alpha-quartz germanium dioxide, H_i–V_Ge complex, 0 charge state, S = 1/2, symmetry close to C1
functional: DFT-HSE06
net spin magnetization summed over all Ge sites: -0.01 electrons
net spin magnetization summed over all H sites: 0.00 electrons
net spin magnetization summed over all O sites: 1.01 electrons